BaPbF₆ (barium hexafluoroplumbate(IV)) in No. 2 was studied in DFT (r2SCAN), where its net magnetization equals 0.0 μB/atom.
CuZr₃Te₆ in No. 11 was studied in DFT (r2SCAN), where its net magnetization equals 0.0 μB/atom.
Within DFT (r2SCAN), Ca3Zn6Ga5 in Imm2 is found to have a net magnetization of 0.0 μB/atom.
Within DFT (r2SCAN), KTe in P-62m is found to have a net magnetization of 0.0 μB/atom.
Within r2SCAN+D4, Hg₃SiSe₂F₆ in No. 164 is found to have a net magnetization of 0.0 μB/atom.
Within HSE06+D3, SnP2S6 in R3 is found to have a net magnetization of 0.0 μB/atom.
Within r2SCAN+D4, tetrarooseveltite (bismuth orthoarsenate) is found to have a net magnetization of 0.0 μB/atom.
YPdSi₃ in No. 107 was studied in DFT (r2SCAN), where its net magnetization equals 0.0 μB/atom.
ordered Mg₀.₅Cd₀.₅F₂ in No. 36 was studied in DFT (r2SCAN), where its net magnetization equals 0.0 μB/atom.
Within DFT (PBEsol), BaPtP in No. 198 is found to have a net magnetization of 0.0 μB/atom.
BaRh2B2 in I4/mmm was studied in DFT (PBEsol), where its net magnetization equals 0.0 μB/atom.
Within DFT (PBEsol), RhIrGa₂ in No. 225 is found to have a net magnetization of 0.0 μB/atom.
Within DFT (r2SCAN), ScHfN₂ in No. 194 (remark: the magnetic order is undecided) is found to have a net magnetization of 0.1 μB/atom.
Within hybrid DFT (HSE06), ordered TaPtGa₀.₅Al₀.₅ in No. 115 is found to have a net magnetization of 0.0 μB/atom.
Within hybrid DFT (HSE06), Cu₃PoS₃Cl in No. 160 is found to have a net magnetization of 0.0 μB/atom.
VO₂(ClO₂) in No. 5 was studied in DFT (r2SCAN), where its net magnetization equals 0.0 μB/atom.
cubic Laves phase SrPd₂ was studied in DFT (r2SCAN), where its net magnetization equals 0.0 μB/atom.
Within DFT (r2SCAN), Li4PdHg2Cd in R-3m is found to have a net magnetization of 0.0 μB/atom.
δ-Pd₂Al₃ was studied in r2SCAN+rVV10, where its net magnetization equals 0.0 μB/atom.
Within DFT (r2SCAN), ScBH in No. 166 is found to have a net magnetization of 0.0 μB/atom.
Li₅ZrTaO₇ in No. 12 was studied in hybrid DFT (HSE06), where its net magnetization equals 0.0 μB/atom.
Ni₃PtBe₄ in No. 229 was studied in DFT (r2SCAN) (remark: the magnetic order is undecided), where its net magnetization equals 0.0 μB/atom.
GeCl2 in P21/c was studied in optB86b-vdW, where its net magnetization equals 0.0 μB/atom.
Ca₂InS₂Br₃ in No. 12 was studied in r2SCAN+rVV10, where its net magnetization equals 0.0 μB/atom.